First-principles data

Q: What does r2SCAN+rVV10 give for MnSe(100)/AlGaAs2(001) [zincblende (100)]?
A: The work of separation (WoS) is 1.12 J m-2, the shortest distance across the interface is 2.64 Å and the interface dipole is -0.574 eV.